Simulation summary

formula, symmetry, case, theory, remark, result
dissociative electron capture by gaseous CoOBr to give CoBr + O⁻, -, -, PBE0-D3(BJ)//ωB97X-D3(BJ), not checked against measurements, thermochemical onset at 0 K 2.71 eV
"amorphous mixed oxide of indium, gallium and zinc in the atomic proportions 1:4:1", -, "O atom (bonded to 1 In and 2 Ga; 3.06 Å from the defect) at an O vacancy holding one H (charge +1; as H on metal; the missing O was bonded to 3 Ga; nearest metals Ga at 1.8 Å, Ga at 2.0 Å, Ga at 2.2 Å, Ga at 3.1 Å and Zn at 3.1 Å)", DFT-r2SCAN, such values missed their lab check; a learned potential made the glass, ¹⁷O quadrupole coupling constant (C_Q) 5.48 MHz; asymmetry parameter η of the electric field gradient tensor 0.67
aqueous cleavage of the Si-H bond of SiH(SiH3)2-H (a cluster model of silicon) by OH⁻ with N(CH3)4⁺, -, associative route in 1 M pre-associated etchant with 3 extra explicit solvent waters, PBE0-D3(BJ)/SMD//B3LYP-D4, "this method missed its lab check; rough, as its top isn't a saddle", "overall free-energy barrier ΔG‡ (25 °C, largest climb from the reactants or any earlier minimum) 69.0 kJ/mol; decadic logarithm of the Eyring–Polanyi rate per bond in s⁻¹ at 25 °C with the pre-formed etchant complex at 1 mol dm⁻³ 0.7"
B19 WIr, -, "(100) surface orientation, [010] transport direction, no grain boundaries, purely diffuse surface scattering", r2SCAN + a Boltzmann size-effect model, not checked against measurements; its bulk resistivity comes from a calculation that missed its lab check, 295 K resistivity of a 5 nm-thick film 16.6 micro-ohm cm; 295 K resistivity of a 10 nm-thick film 14.3 micro-ohm cm; 295 K resistivity of a 20 nm-thick film 12.9 micro-ohm cm
"Al–I bond cleavage in adsorbed AlI on Mo(110), leaving Al* and I*", -, -, rev-vdW-DF2, -, length of the breaking Al-I bond in the transition state 3.16 angstrom; magnitude of the TS imaginary frequency with the slab atoms held fixed 7 cm⁻¹; net adsorbate charge at the transition state from Bader analysis 0.03 e; zero-point energy correction to the forward activation energy 0.00 eV
HfSiO4 (hafnium orthosilicate), "I4_1/amd, tetragonal", "complex of a N atom occupying an O lattice site and a H interstitial defect, charge -1, spin 1/2, about C1 symmetry, nucleus: O with 1 Si at 1.60 Å and 2 Hf at 2.18 to 2.22 Å, 2.18 Å from the atom with the most spin", r2SCAN on HSE06 geometries, this charge is never the stable one, spin density integrated over the atom's Voronoi cell 0.033 electrons
aqueous-phase Si–F bond scission in Si(OH)2F-F by water (aided by HF), -, "microsolvated by 3 extra waters, 1 mol/L etchant, associative route", r2SCAN-D4/SMD//B3LYP-D4, this method missed its lab check; the change with temperature is unreliable, log10(k_Eyring/s⁻¹) per bond at 80 °C with 1 mol/L etchant 4.3
gas-phase reaction W(NEtMe)5 → W(NHMe)(NEtMe)4 + C2H4, -, -, PBE0-D3(BJ), not checked against measurements, "one-step enthalpic barrier at 298 K 227.0 kJ/mol; entropy change from reactants to transition state at 298 K and 1 bar, one step -4 J/(mol K)"
interstitial Ru in amorphous W2C, -, "geometry-optimized from the largest cavities, site average", RPBE on r2SCAN geometries, not checked against measurements; a learned potential made the glass; the glass settled further at some sites, heat of solution relative to bulk Ru 0.56 eV
cubic boron phosphide, -, Mo atom occupying a B lattice site, DD-RSH-CAM, less sure for a partly filled d or f shell, (+/0) CTL above the VBM 0.80 eV; donor ionization energy (+/0) 1.15 eV; acceptor ionization energy (0/-) 1.40 eV; (0/-) CTL below the CBM 0.55 eV
gaseous InH2(AsH3)⁺, -, "singlet, cation of: (arsine)dihydridoindium", ωB97X-D3(BJ), -, central atom–ligand distance d(In–H) 1.676 angstrom; In–As interatomic distance 2.732 angstrom; θ_min(As–In–H) 103 deg; maximum As-In-H angle 105 deg; H–In–H angle 151 deg
beta-silicon nitride, "P6_3/m, hexagonal", "La interstitial defect, in the lowest-lying minimum on its diffusion path", DFT-HSE06, not checked against measurements, "defect relaxation volume in charge state +3 at E_F = E_VBM 8.9 Å³; trace of the relaxation volume tensor for q = +3, E_F at the CBM 15.6 Å³"
aqueous complexation of the [Zn(H2PO4)(H2O)5]⁺ cation by the H2PO4⁻ anion to produce [Zn(H2PO4)2(H2O)3] + 2 H2O, -, "ligand, in any protonation state: phosphate", ωB97M-V/C-PCM//B3LYP-D4 with no outer waters, the same calculation in ωB97M-V/SMD missed its lab check, binding constant expressed as log10 K at 25 °C 7.8
the aqueous reaction H2O + SiF3(SiH2OH) → SiHF3 + SiH2(OH)2, -, "undissociated molecules at 1 mol/L in pure water, no explicit solvent", ωB97M-V/SMD//B3LYP-D4, checked against only a few measurements, reaction free energy at 25 °C -129.0 kJ/mol; electronic energy change of the reaction -113.6 kJ/mol
"H-covered Si(001)-2×1, with its top two layers of Ge", -, "reaction H* + H* → H2(g) (recombinative desorption) with one atom from each of two neighbouring top atoms that aren't dimerised (GeH-H and GeH-H), surface cell area 2.36 nm²", HSE06-D3(BJ)//r2SCAN+rVV10 with a ωB97M-V cluster correction, r2SCAN+rVV10 missed its lab check on barriers; a lower path may exist, energy barrier 2.19 eV; backward barrier from the adsorbed products 2.21 eV
gas-phase reaction ReCp(CO)2(SMe2) → ReCp(CO)2 + Me2S, -, -, a collision-limit estimate on r2SCAN-D4//PBE0-D3(BJ), not checked against measurements, "upper-bound log10 k(p→∞) at 200 °C, with k in s⁻¹ -4.0; upper-bound log10 k(p→∞) at 300 °C, with k in s⁻¹ 0.0; upper-bound log10 k(p→∞) at 400 °C, with k in s⁻¹ 2.8"